Calculated properties

Si(100) 2×1 with both atoms of every dimer bearing one F, etch step (*Ge)(*Si)SiF2 + F2(g) → (*Si)SiF3 + *GeF (F2 breaking the Si-Ge back bond; once the site has reacted with 1 F2; Ge in place of one of the site's Si neighbours), 1.18 nm² cell / RPBE//r2SCAN+rVV10 (remark: not checked against measurements) / E_ads of the reactant prior to reaction (more negative = stronger binding) 0.16 eV / energy of reaction at the most stable site found, referenced to the separated reactants -6.17 eV